Simulation summary

Q: What does harmonic transition-state theory on optB88-vdW//rev-vdW-DF2 give for the decomposition of surface-bound HCOOH to surface-bound HCOO and H on Mo(321) with 1.2 coadsorbed C6H6 per nm² (supercell area of 1.67 nm²) (remark: the same calculation in rev-vdW-DF2 missed its lab check on clean surfaces' barriers; any barrier to entering the layer is left out)?
A: The log10 of the reactive uptake coefficient at 300 °C, excluding site blocking by the layer is 0.0.